Calculated properties

FeGaO(PO4) (C2/m) by r²SCAN → mean atomic volume 12 A^3/atom
PdClF (I4$_1$) by HSE06 → calculated minimum direct band gap 1.87 eV
Y$_2$PI (P6$_3$/mmc), spin-paired calculation by r²SCAN → mean atomic volume 27 A^3/atom
TiFe3N (P4/mmm) by r²SCAN → net spin moment 1.5 μ_B/atom
LiNbCo$_2$H$_6$ (Fm-3m) by r²SCAN → enthalpy of formation -0.1 eV/atom
Hf$_2$SnO$_6$ (Pnnm) by r²SCAN → mean atomic volume 12 A^3/atom
rock-salt MnO (Fm-3m) by spin-polarised G₀W₀@r²SCAN (with PBE+U's spin-orbit coupling added) → energy separation between spin-up and spin-down conduction band minima from single-shot GW on r2SCAN with SOC 0.00 eV, r2SCAN+G0W0 band gap with SOC 2.81 eV, energy of the lowest unoccupied d level above the conduction band minimum (G0W0 on r2SCAN, with SOC) 1.74 eV
LuIrZnGe (F-43m) by r²SCAN → net spin moment 0.0 μ_B/atom
Gd$_2$Nb$_3$N$_5$ (P6$_3$/mmc) by r²SCAN → mass density 9.16 g/cm3, decomposition energy (negative if stable) 45 meV atom⁻¹, E$_{coh}$ per atom 6.60 eV/atom, DOS at the Fermi level 0.02 per eV per atom
CsMo$_3$Se$_3$ (P6$_3$/m) by r²SCAN → net spin moment 0.0 μ_B/atom
RbAlBr$_4$ (Pnma) by r²SCAN+rVV10 → mass density 3.45 g/cm3, decomposition energy (negative if stable) -92 meV atom⁻¹, E$_{coh}$ per atom 3.33 eV/atom
Fe$_9$Rh$_3$Ir$_4$ (Pm-3m) by r²SCAN → mean atomic volume 13 A^3/atom
RuIr$_2$Zn (P6$_3$/mmc), spin-paired calculation by PBE → bulk modulus B 261 GPa
W$_2$OsB$_2$ (Immm) by r²SCAN → modulus of rigidity 177.3 GPa, Young modulus 456 GPa
Rb$_2$PtI$_5$ (P4/mmm) by r²SCAN+rVV10 → net spin moment 0.0 μ_B/atom
LuNbN$_2$ (P6$_3$/mmc) by r²SCAN → net spin moment 0.0 μ_B/atom